First-principles data

crystal	space group	system	theory	number of unpaired spins in charge state +2	number of unpaired spins in charge state 0	number of unpaired spins in charge state -1	number of unpaired spins in charge state -2	on-site magnetic moment of H in the -1 charge state, integrated over the PAW sphere [Bohr magnetons]
ordered In$_{0.25}$Al$_{0.75}$P	P$\bar{4}$3m	point defect H$_\text{P}$, an ordered alloy	r²SCAN	0.0	0.0	1	0.0	-0.01